Simulation summary

ZrTi3Mn8 (space group P3m1), (20-21) surface, no spin
functional: DFT-PBEsol
specific surface energy: 3.19 J m⁻²

CaFe$_{2}$Ge$_{2}$(310) (space group No. 12)
functional: DFT-r2SCAN
specific surface energy: 1.04 J m⁻²

AlNi$_{4}$Si$_{3}$(11-1) (space group No. 6), nonmagnetic calculation
functional: DFT-r2SCAN
specific surface energy: 1.92 J m⁻²

Cu$_{2}$GeMgSe$_{4}$(110) (space group No. 7)
functional: r2SCAN+rVV10
specific surface energy: 0.44 J m⁻²

Fe$_{3}$Mn(100) (space group No. 221)
functional: DFT-r2SCAN
specific surface energy: 2.38 J m⁻²

Fe$_{8}$Mn(332) (space group No. 139)
functional: DFT-r2SCAN
specific surface energy: 2.49 J m⁻²

AsFe$_{24}$S$_{20}$Se$_{3}$(001) (space group No. 35)
functional: DFT-r2SCAN
specific surface energy: 0.04 J m⁻²

MnIrPt (space group P4mm), (001) surface
functional: DFT-r2SCAN
specific surface energy: 2.28 J m⁻²

FeNi5Ge2 (space group I41/amd), (105) surface
functional: DFT-r2SCAN
specific surface energy: 1.83 J m⁻²

ordered Sc$_{0.5}$Al$_{0.5}$NbN$_{2}$(01-11) (space group No. 164)
functional: DFT-r2SCAN
specific surface energy: 2.52 J m⁻²

BaSrRe2O6 (space group Fm-3m), (211) surface
functional: DFT-r2SCAN
specific surface energy: 1.41 J m⁻²

Be$_{3}$Co$_{2}$Ru(10-1) (space group No. 12)
functional: DFT-r2SCAN
specific surface energy: 2.63 J m⁻²

Li$_{2}$O$_{3}$Si(131) (space group No. 12)
functional: DFT-r2SCAN
specific surface energy: 0.86 J m⁻²

BeO$_{8}$Se$_{2}$Zn(210) (space group No. 81)
functional: DFT-r2SCAN
specific surface energy: 0.74 J m⁻²

B$_{4}$Mn$_{3}$(015) (space group No. 71)
functional: DFT-r2SCAN
specific surface energy: 2.49 J m⁻²

AlB$_{4}$Fe$_{2}$Mn$_{2}$(101) (space group No. 71)
functional: DFT-PBEsol
specific surface energy: 2.47 J m⁻²

Be5B12 (space group R3m), (12-32) surface
functional: DFT-r2SCAN
specific surface energy: 1.72 J m⁻²

HfMgN$_{4}$Ta$_{2}$(001) (space group No. 51)
functional: DFT-r2SCAN
specific surface energy: 2.47 J m⁻²

Fe$_{3}$Nb$_{2}$Ru$_{2}$Sb$_{5}$Ti$_{3}$(011) (space group No. 44)
functional: DFT-PBEsol
specific surface energy: 1.96 J m⁻²

PdPt$_{9}$(10-12) (space group No. 187)
functional: DFT-r2SCAN
specific surface energy: 1.78 J m⁻²

Al$_{4}$Cr$_{4}$NbV$_{3}$(11-20) (space group No. 164)
functional: DFT-PBEsol
specific surface energy: 2.39 J m⁻²

Fe$_{4}$KN$_{4}$(130) (space group No. 87)
functional: DFT-r2SCAN
specific surface energy: 0.82 J m⁻²

LiMnP(120) (space group No. 55)
functional: DFT-r2SCAN
specific surface energy: 0.61 J m⁻²

BFe$_{3}$Si$_{4}$(101) (space group No. 140)
functional: DFT-r2SCAN
remark: perhaps lowered by a distortion
specific surface energy: 1.21 J m⁻²

Li6Ta4Mn5H30 (space group I-4), (101) surface, no spin
functional: DFT-r2SCAN
specific surface energy: 0.99 J m⁻²

Fe$_{4}$MnNb$_{2}$Zr(01-12) (space group No. 160)
functional: DFT-r2SCAN
specific surface energy: 2.43 J m⁻²

Cs4SiI3 (space group I-43m), (110) surface
functional: DFT-r2SCAN
specific surface energy: 0.12 J m⁻²

AuKSe$_{2}$(100) (space group No. 127)
functional: r2SCAN+rVV10
specific surface energy: 0.31 J m⁻²

RuSbZr(100) (space group No. 216)
functional: DFT-r2SCAN
specific surface energy: 1.43 J m⁻²

Be3Zn3P4 (space group Pmm2), (010) surface
functional: DFT-r2SCAN
specific surface energy: 0.66 J m⁻²

Mn$_{3}$P$_{4}$Pd(011) (space group No. 11)
functional: DFT-r2SCAN
specific surface energy: 1.08 J m⁻²

FeNaO$_{2}$(100) (space group No. 198)
functional: DFT-r2SCAN
remark: perhaps lowered by a distortion
specific surface energy: 0.93 J m⁻²